Computed values

compound  space group  method  compression modulus [GPa]
MgMo3S4  P1, #1  DFT-r2SCAN  81
LiCaAsO4  Cmcm, #63  DFT-r2SCAN  86
BaNi2Cu3  P6/mmm, #191  DFT-r2SCAN  97
BaCrS2  P4/nmm, #129  DFT-r2SCAN  56
c-Na3PSe4  -  r²SCAN+rVV10  25
Ba2IrO5  Pnma, #62  r²SCAN+rVV10  98
BaAg2O2  P-3m1, #164  DFT-r2SCAN  85
CeCrN2  Pnma, #62  DFT-PBEsol  208